Hg2CrO4 (C2/c), on the lattice of Hg2MoO4; r2SCAN+rVV10; effective mass of electrons: 0.64 mₑ